First-principles data

Calculations on Ba on top of ZnTe(110) with r²SCAN yield an interfacial energy per unit area (γ_int) of -3.04 J/m².
Calculations on GdB2 on top of AlN(0001) with r²SCAN yield an interfacial energy per unit area (γ_int) of 1.65 J/m².